Calculated properties

r²SCAN gives Ra$_2$ZnGe$_2$O$_7$ in P$\bar{4}$2$_1$m an average Bader volume per Ra atom of 28.5 Å^3, an average Bader volume per Zn atom of 11.5 Å^3, an average Bader volume per Ge atom of 8.5 Å^3 and an average Bader volume per O atom of 16.8 Å^3.
r²SCAN predicts that Zr$_3$AuZn$_3$ in Imm2 has a product of resistivity and electron mean free path along the least favourable axis of 59.6 ×10⁻¹⁶ Ω m² and a current spin polarization of 26 %.